Within r2SCAN+D4, C2N2S3 [Pnma] is found to have a formation enthalpy of 0.44 eV/atom. Within r2SCAN+D4, CuNbBr6 [P1] is found to have a formation enthalpy of -0.85 eV/atom. ScNa3O3 [C2/m] was studied in r²SCAN, where its formation enthalpy equals -2.17 eV/atom. Within r2SCAN+rVV10, NiLaSb [P63/mmc] is found to have a formation enthalpy of -0.97 eV/atom. CaGeSi3 [R3m] was studied in r²SCAN, where its formation enthalpy equals -0.28 eV/atom. Within PBE, MnGdNaF6 [P3] is found to have a formation enthalpy of -3.16 eV/atom. Ti2RbHTe2 [P4/mmm] was studied in r2SCAN+rVV10, where its formation enthalpy equals -0.90 eV/atom. Within r²SCAN, NaN2H5 [Cc] is found to have a formation enthalpy of -0.36 eV/atom.